{"compound": "ZnGeN2", "space_group": "R3m", "system": "(11-20) surface, 9.5 Å film", "method": "LDA", "ionization potential [eV]": 5.66}
{"compound": "elemental selenium", "space_group": "P3121", "system": "neutral single vacancy (Va_Se), supercell size: 27 atoms, reference: pure elements", "method": "LDA", "remark": "doubtful: it includes the strain energy of another functional's geometry", "ΔEf [eV]": 1.44}
{"compound": "Al3As4Ga3Sb2(010) surface", "space_group": "Cm", "system": "6.3 Å thick", "method": "r2SCAN", "electron affinity χ [eV]": 4.74}
{"compound": "aluminium nitride(110) surface", "space_group": "Fm-3m", "system": "21.5 Å thick", "method": "MEAM (force field)", "surface energy per unit area [J/m^2]": 2.70}
{"compound": "LiN2NaO6", "space_group": "R-3", "method": "PBEsol", "enthalpy of formation [eV atom⁻¹]": -1.08}
{"compound": "scandium gallium nitride (ScGaN2)", "space_group": "P3m1", "method": "LDA", "V/N [Å³ per atom]": 12.5}
{"compound": "vacancy-ordered double perovskite rubidium hexachlorotitanate(IV)", "space_group": "Fm-3m", "system": "Ga substituting for Ti (Ga_Ti), substituted fraction x = 1/4", "method": "PBE", "substitution energy E_sub [eV]": 4.56}
{"compound": "tin germanide (SnGe)", "space_group": "P63mc", "system": "neutral vacant Sn site (Va_Sn), Ge-rich limit, 36-atom supercell", "method": "PBEsol", "ΔEf [eV]": 2.35}
{"compound": "cadmium zinc telluride (CdZnTe2)", "space_group": "P3m1", "system": "Al substituting for Cd (Al_Cd) (site 1 of 2), substituted fraction x = 1/8", "method": "MACE-MPA-0+D3(BJ) (machine-learned potential)", "substitution energy E_sub [eV]": 0.18}
{"compound": "ruthenium nickel germanide (RuNiGe2)", "space_group": "P21", "system": "(100) surface, 14.3 Å thick", "method": "PBE", "DOS within ~0.2 eV of EF [states/eV per atom]": 0.467}
{"compound": "full-Heusler AlCo2Fe", "system": "Cr substituting for Fe (Cr_Fe), substituted fraction x = 1/8", "method": "PBEsol", "lattice parameter a [Å]": 5.627, "mean distance between the dopant and its 8 nearest neighbours [Å]": 2.444, "volumetric strain based on volume per atom [%]": 0.112}
{"compound": "ClGe2PZr2", "space_group": "P4mm", "system": "Se substituting for P (Se_P), substituted fraction x = 1/4", "method": "AM05", "remark": "doubtful", "DOS within ~0.4 eV of EF [states/eV per atom]": 0.282}
{"compound": "rubidium potassium hydride (RbKH2)", "space_group": "R-3m", "method": "PBE", "enthalpy of formation [eV atom⁻¹]": -0.18}
{"compound": "Hg5SeTe4", "space_group": "Cm", "system": "(010) surface, 4.6 Å film", "method": "PBEsol", "ionization potential [eV]": 5.07}
{"compound": "Mo2SSe2Te", "space_group": "P3m1", "system": "As substituting for Se (site 1 of 2), 1 in 8", "method": "MACE-MPA-0 (machine-learned potential)", "remark": "doubtful: it includes the strain energy of another functional's geometry", "substitution energy E_sub [eV]": 1.50}
{"compound": "zinc monoxide", "system": "neutral O interstitial (O_i), 36 atoms per supercell", "method": "PBE", "maximum host-atom displacement [Å]": 0.692}